DFT results

| Compound | System | Theory | Remark | Result |
|---|---|---|---|---|
| hydroxylated (101) surface of α-cristobalite SiO<sub>2</sub>, 4.9 OH nm⁻², all single silanols | reaction O-Zr(NMe2)3* + O3 → O-Zr(NMe2)2(NMeCH2-OOOH)* (oxidant's insertion; following O-H* + Zr(NMe2)4 → O-Zr(NMe2)3* + HNMe2; the grafted Zr is bonded to one O and one OH of the surface), 1.63 nm² cell | transition-state theory on rev-vdW-DF2//r2SCAN+rVV10 | not checked against measurements; a higher saddle may lie on the way; a lower path may exist; a spin crossing wasn't calculated; an electron probably moves on adsorption; its electronic state is in doubt; one determinant describes ozone poorly; other bonds change too; the starting surface has a lower form; the surface has already gained unpaired spins | log10 of the rate constant of crossing the barrier in s⁻¹ (from the adsorbed state, 100 °C) 2.4; log10 of the rate constant of crossing the barrier in s⁻¹ (from the adsorbed state, 200 °C) 4.7; log10 of the rate constant of crossing the barrier in s⁻¹ (from the adsorbed state, 300 °C) 6.2; log10 of the rate constant of crossing the barrier in s⁻¹ (from the adsorbed state, 400 °C) 7.3 |
| Si(100)-(2×1), with one H on each dimer atom | reaction Si-H* + InCp → Si-In* + CpH (ligand exchange on a hydrogen-ended surface), 1.18 nm² cell | transition-state theory on r2SCAN+rVV10 | not checked against measurements | log10 of the rate constant of crossing the barrier in s⁻¹ (from the adsorbed state, 300 °C) 2.6; log10 of the rate constant of crossing the barrier in s⁻¹ (from the adsorbed state, 400 °C) 4.1 |
| β-Si3N4(0001) with 6.0 NH2 and 6.0 NH per nm² | reaction N-Zr(NH2)2(NMe2)* + NH3 → N-Zr(NH2)3* + HNMe2 (co-reactant's ligand exchange; following N-H* + Zr(NMe2)4 → N-Zr(NMe2)3* + HNMe2 and then N-Zr(NMe2)3* + NH3 → N-Zr(NH2)(NMe2)2* + HNMe2 and then N-Zr(NH2)(NMe2)2* + NH3 → N-Zr(NH2)2(NMe2)* + HNMe2; the grafted Zr is bonded to one N, one NH and one NH2 of the surface), 1.50 nm² cell | transition-state theory on HSE06-D3(BJ)//r2SCAN+rVV10 | r2SCAN+rVV10 missed its lab check on barriers; the products lie above the transition state | log10 of the rate constant of crossing the barrier in s⁻¹ (from the adsorbed state, 300 °C) 5.3; log10 of the rate constant of crossing the barrier in s⁻¹ (from the adsorbed state, 400 °C) 6.4 |
| Ge(100)-(2×1):H, one H per surface dimer atom | reaction Ge-H* + AlCl3 → Ge-Cl* + AlHCl2 (ligand's swap with surface hydrogen), 1.28 nm² cell | transition-state theory on r2SCAN+rVV10 | not checked against measurements; the products lie above the transition state | log10 of the rate constant of crossing the barrier in s⁻¹ (from the adsorbed state, 300 °C) 5.4; log10 of the rate constant of crossing the barrier in s⁻¹ (from the adsorbed state, 400 °C) 6.5 |
| otherwise clean InAs(001) with the β2(2×4) reconstruction | reaction C2H5* → H* + C2H4(g) (β-hydride elimination; the group's β H atom goes to a surface As atom that is bonded to its site) at a threefold atom at the trench's edge and the dimer atom that it bears (In-C2H5 and bare As), 2.96 nm² cell | transition-state theory on HSE06-D3(BJ)//r2SCAN+rVV10 | not checked against measurements | log10 of the rate constant of crossing the barrier in s⁻¹ (from the start of the path, 400 °C) 3.0; log10 of the rate constant of crossing the barrier in s⁻¹ (from the start of the path, 550 °C) 4.8; log10 of the rate constant of crossing the barrier in s⁻¹ (from the start of the path, 700 °C) 6.1 |
| (0001) surface of α-Al<sub>2</sub>O<sub>3</sub>, hydroxylated with 15.3 bridging OH per nm² | reaction O-H* + B(OiPr)3 → O-B(OiPr)2* + iPrOH (first ligand exchange), 1.37 nm² cell | transition-state theory on rev-vdW-DF2//r2SCAN+rVV10 | r2SCAN+rVV10 missed its lab check on barriers; a higher saddle may lie on the way; a lower path may exist | log10 of the rate constant of crossing the barrier in s⁻¹ (from the adsorbed state, 100 °C) -4.0; log10 of the rate constant of crossing the barrier in s⁻¹ (from the adsorbed state, 200 °C) -0.4; log10 of the rate constant of crossing the barrier in s⁻¹ (from the adsorbed state, 300 °C) 1.9; log10 of the rate constant of crossing the barrier in s⁻¹ (from the adsorbed state, 400 °C) 3.5 |
| otherwise clean Si(001)-2×1, with its top layer of Ge | reaction AsH* → As* + H* (decomposition of an adsorbed fragment; the group's H moves to a surface Ge atom that is two bonds from its site) bridging the two atoms of one dimer (Ge and Ge), 2.36 nm² cell | transition-state theory on HSE06-D3(BJ)//r2SCAN+rVV10 | r2SCAN+rVV10 missed its lab check on barriers; the path was followed in a higher electronic state | log10 of the rate constant of crossing the barrier in s⁻¹ (400 °C) 4.9; log10 of the rate constant of crossing the barrier in s⁻¹ (600 °C) 6.8; log10 of the rate constant of crossing the barrier in s⁻¹ (800 °C) 8.0; log10 of the rate constant of crossing the barrier in s⁻¹ (1000 °C) 8.8 |